## diffusion of the pair of substitutional S and a vacancy on Rh sites along the Σ3 (111)[1-10] symmetric tilt grain boundary in CsCl-type RhAl
r²SCAN results
remark: not checked against measurements
defect segregation energy, E_seg, from the RhAl bulk to the boundary (negative for attraction): -2.07 eV